DFT results

Crystal	System	Method	Remark	Smallest-magnitude principal value of the ¹⁷O hyperfine tensor [MHz]	¹⁷O HFC principal value A_ii (second largest in magnitude) [MHz]	¹⁷O principal hyperfine coupling constant (largest in magnitude) [MHz]	A_iso^core(¹⁷O) [MHz]
ferroelectric orthorhombic hafnium dioxide	In substituting for Hf, charge 0, spin 1/2, about C1 symmetry, nucleus: O with 1 In at 2.07 Å and 2 Hf at 2.08 to 2.14 Å, 2.91 Å from the atom with the most spin	hybrid DFT (HSE06)	a lower, rearranged state exists; the electron may be partly the host's own	0.75	0.81	-14.2	4.13